Ca2PtGa3 [P63/mmc] / DFT (r2SCAN) / ΔHf -0.78 eV/atom